At the rev-vdW-DF2 level, ordered BaSe₀.₂₅S₀.₅Te₀.₂₅ in Pmmm, no. 47 shows a calculated band gap of 1.82 eV.
At the PBEsol+D3(BJ) level, NaO₂RbZn in C2/c, no. 15 shows a ΔE_f of -1.52 eV/atom.